First-principles data

## Cl6Fr2LaNa [R3, rhombohedral]
r2SCAN0 results
theoretical band gap: 7.17 eV

## C2I2O2Pt [Cmce, orthorhombic]
r2SCAN+D4 results
formation energy: -0.47 eV per atom

## CsSe6Sn2Tl [P1, triclinic]
HSEsol results
theoretical band gap: 1.75 eV

## K2OSb2Ti2 [I4/mmm, tetragonal]
r2SCAN linear response results
Curie-Weiss temperature by linear response: 230 K

## huntite-type B4Ga3O12Y
r2SCAN meta-GGA results
electronic permittivity by r2SCAN: 3.33

## BKO6Si2 [P1, triclinic]
DFT (PBEsol) results
theoretical least direct gap: 5.31 eV

## KLaMg7As6 [R3]
r2SCAN meta-GGA results
formation energy: -0.93 eV per atom

## Br10Fe2Hf [C2/m, monoclinic]
r2SCAN+rVV10 results
energy to give off solid Br: 0.51 eV per Br atom
mass that the first step gives off as Br: 7.3 %